DFT results

When YTaO$_{4}$ (yttrium tantalate) (I-4m2, no. 119) is calculated with MS2 (remark: doubtful), the electron band mass is 0.50 mₑ.